DFT results

La2Ni2O5 (space group Pbam) by r2SCAN+U => net moment 0.00 μB per atom